Compound; Case; Method; Remark; Result
Ga2(NiPr2)2H4 crystal; molecular crystal, sp. gr. C2/c, Z(primitive) = 2, assumed isotypic with the Al analogue; rev-vdW-DF2; "this method missed its lab check on differences between like compounds; melting and decomposition are ignored; this method overstates metal-organics' vapor pressures, on average over tenfold; a very soft mode may overstate the entropy and pressure; this functional's sublimation energies depend on the pseudopotentials"; log10(p_vap/Pa) at 100 °C 0.4
solid Zr2(thd)2(OiPr)6; molecular crystal in P-1, 1 formula unit in the primitive cell, disorder replaced by one ordered configuration; rev-vdW-DF2; "this method missed its lab check on differences between like compounds; melting and decomposition are ignored; this method overstates metal-organics' vapor pressures, on average over tenfold; a very soft mode may overstate the entropy and pressure; this functional's sublimation energies depend on the pseudopotentials"; "log10(p_vap/Pa) at 175 °C 0.3; log10(p_vap/Pa) at 225 °C 2.5; log10(p_vap/Pa) at 275 °C 4.3"
solid C15H30N3O6Sb (SMILES CCN(CC)C(=O)[O][Sb]([O]C(=O)N(CC)CC)[O]C(=O)N(CC)CC); molecular solid crystallizing in R-3, primitive cell containing 2 formula units; rev-vdW-DF2; "this method missed its lab check on differences between like compounds; melting and decomposition are ignored; this functional's sublimation energies depend on the pseudopotentials"; "log10(p_vap/Pa) at 25 °C -9.0; log10(p_vap/Pa) at 150 °C 0.2; log10(p_vap/Pa) at 200 °C 2.4; log10(p_vap/Pa) at 250 °C 4.3; equilibrium sublimation temperature at p = 1 Torr 465 K"
solid Pb(C6H12NS2)2 (C6H12NS2 has SMILES CCN(C(=S)[S-])C(C)C); molecular solid crystallizing in C2/c, primitive cell containing 2 formula units; PBE0-D4//rev-vdW-DF2; "the same calculation in rev-vdW-DF2 missed its lab check on differences between like compounds; melting and decomposition are ignored; this method overstates metal-organics' vapor pressures, on average over tenfold; a very soft mode may overstate the entropy and pressure"; "log10(p_vap/Pa) at 25 °C -9.3; log10(p_vap/Pa) at 225 °C 1.8; log10(p_vap/Pa) at 275 °C 3.3; log10(p_vap/Pa) at 325 °C 4.5; equilibrium sublimation temperature at p = 1 Torr 507 K"